With DFT-r2SCAN, we obtain for TiRh4 (I4/m, No. 87) a net spin moment of 0.0 Bohr magnetons per atom. Calculations on TiTaAl6 (P4/mmm, No. 123) with DFT-r2SCAN yield a bulk modulus of 129 GPa. With RPBE, we obtain for a (101)-oriented surface of SmPdAl (Pnma, No. 62) a hydrogen adsorption energy calculated with the RPBE functional of -0.46 eV. Calculations on Zr8C2O (C2/m, No. 12) with DFT-r2SCAN yield a ρ of 6.40 g/cm³, a decomposition energy (negative if stable) of 62 meV/atom, a cohesive energy of 6.68 eV atom⁻¹ and a Fermi-level density of states of 0.48 per eV per atom.